Computed values

Calculations on Ga1 In6 N7 (R3, No. 146) (-2.4% uniaxial strain parallel to [1-100]) with DFT-PBEsol yield a strain energy per atom of 4.373 meV atom⁻¹ and a σ (uniaxial, tension positive) of -3.843 GPa.